First-principles data

α-cristobalite SiO₂(101) with a surface chlorine density of 4.9 nm⁻², etch step (*O)2SiCl2 + HCl(g) + H2O(g) → (*O)SiCl3 + *OH + H2O(g) (HCl breaking the Si-O back bond, with H2O as the proton's relay; once the site has reacted with 1 HCl), A_cell = 1.63 nm²; RPBE//r2SCAN+rVV10 (remark: r2SCAN+rVV10 missed its lab check on barriers); forward barrier from the adsorbed state 2.15 eV; ETS (relative to separated reactants) 2.19 eV; backward barrier from the surface-bound products 0.93 eV; max(E_later − E_earlier) over all pairs of states on the reaction pathway, desorption included 2.19 eV
(10-10) face of beta-Si₃N₄ carrying 4.5 NH₂ and 4.5 NH groups per square nanometer, etch step (*N)3SiF + HF(g) + NH3(g) → (*N)2SiF2 + *NH + NH3(g) (HF breaking the Si-N back bond, with NH3 as the proton's relay), A_cell = 1.32 nm²; rev-vdW-DF2//r2SCAN+rVV10 (remark: r2SCAN+rVV10 missed its lab check on barriers); forward barrier from the adsorbed state 1.21 eV; ETS (relative to separated reactants) -0.22 eV; backward barrier from the surface-bound products 0.51 eV
otherwise chlorine-terminated Ge(001) 2x1 surface, reaction NH3(g) → NH2* + H* (dissociative adsorption) at the two atoms of one dimer (bare Ge and bare Ge), in-plane supercell area 2.56 nm²; HSE06-D3(BJ)//r2SCAN+rVV10 (remark: r2SCAN+rVV10 missed its lab check on barriers); Ea (relative to the adsorbed state) 1.80 eV; TS energy vs. separated reactants -0.04 eV; reverse barrier height Eb,rev 1.16 eV